{"compound": "uncovered, distorted (100) face of TaN in its cubic phase", "system": "surface Ta atom (bonded to 5 N, and to F of the adsorbate; 0.5 Å below the adsorbate-free surface's top heavy atom; one of 2 alike) beside reacted XeF2 (split into Xe (on Ta) and 2 × F (on Ta)), θ = 0.65 nm⁻²", "method": "r2SCAN+rVV10", "remark": "the thin slab distorts; the surface is metastable, as it has a lower form; other products may be lower", "shortest Ta-N bond distance [Å]": 2.19, "maximum Ta–N bond length [Å]": 2.33, "d(Ta–F_ads) [Å]": 1.92}